Simulation summary

Task: estimate the r2SCAN result for Co2C (Pnnm).
Answer: resistivity–mean free path product along the worst axis 29.5 ×10⁻¹⁶ Ω m²